r2SCAN+rVV10 gives polar Pca21 HfO$_{2}$ containing 12.5 Y atoms per 100 cation sites and 3.12 compensating vacancies per 100 O sites (dopants successively filling adjacent cation sheets normal to [001]) (stress-free, Hf28Y4O62 cell, uniform polarization reversal with oxygen crossing the cation planes, through Pbcm) (remark: this method missed its lab check; a more distorted form of the stress-free polar phase is lower; includes an atom's hop to another site; real films switch at far lower fields) a homogeneous-switching coercive field from the path's steepest slope, forward of 20.8 MV/cm and an intrinsic coercive field for backward switching, from the steepest slope of the energy path of 22.1 MV/cm.
PBEsol on r2SCAN geometries gives one impact of a neutral 50 eV Ar atom on bare Mo(110) (incident along the normal, aimed at a point 0.1 Å from the middle of the widest gap between the top atoms, on a line that passes 1.56 Å from Mo at the top and 1.72 Å from Mo at the top, slab at 0 K) (remark: not checked against measurements; a longer run might end differently; one trajectory, not a mean) a lasting change in total energy on going from the undisturbed target and free incident particle to the relaxed target plus any departed particles at rest of 3.05 eV.
r2SCAN gives a complex of hydrogen with silicon-site boron close to where HfO$_{2}$ meets (001)-oriented Si (8.6 Å into the Si from interface 1, the upper (001) face of Si against HfO2) (remark: one site in one model; shallow levels aren't counted) a stable charge state throughout the Si band gap of 0.00 e.
ωB97M-V/SMD//B3LYP-D4 gives the third transition state in the aqueous cleavage of the Ge-Si bond of Ge(OH)2-Si on an edge of a ten-atom cage cut from silicon and capped with H, as on a (100) face, with Si elsewhere (a cluster model of SiGe) by F⁻ (3 further explicit waters, etchant at 1 mol/L, associative path; at this point: H transfer) an intrinsic atomic orbital (IAO) charge on the Ge center of 1.36 e and an IAO atomic charge on the departing Si atom of -0.16 e.
r2SCAN+rVV10 predicts that the band of the bend of OH bonded to Si (the highest in wavenumber of 3 such; one mode per cell) at the reacting site before the step O-H* + (O)2Hf(NEtMe)2* → (O)3Hf(NEtMe)* + HNEtMe (earlier: Hf(NEtMe)4 binds at O-H and loses NEtMe as HNEtMe, then the grafted group loses NEtMe as HNEtMe to another O-H) on a-SiO$_{2}$ terminated by OH at an areal density of 4.1 nm⁻² (1.5 nm² cell) (remark: such values missed their lab check in r2SCAN+rVV10; one small patch, and a learned potential made the glass) has an ω$_{harm}$ of 1132 cm^-1.
RPBE//rev-vdW-DF2 predicts that breakdown of CHC(O)CCHCO already adsorbed on iridium (100) into CHCC(CH)O* and CO* has an E$_{a}$ from the adsorbed reactant of 0.23 eV.
harmonic transition-state theory on rev-vdW-DF2 gives the reaction Sc(MeCp)3* + H* → Sc(MeCp)2* + MeCpH* on Sc/Si-terminated ScSi(010) (axes c < a < b) (MeCpH: 1-methylcyclopentadiene) (remark: this method missed its lab check on barriers; the saddle is only one stage's, and another may be higher; DFT didn't follow the whole path) a log10 of the reverse rate coefficient in s⁻¹ per surface site at 300 °C, for unit coverages of the reacting species of -0.2.
PBEsol gives GB diffusion of Bi in the Σ5 (310)[001] symmetric tilt GB of fcc Cu (remark: the same calculation in r2SCAN missed its lab check) an energy of substitutional Bi relative to the lowest-energy Bi configuration there of 0.07 eV and an energy penalty for Bi as an interstitial or interstitialcy relative to its most stable state there of 0.34 eV.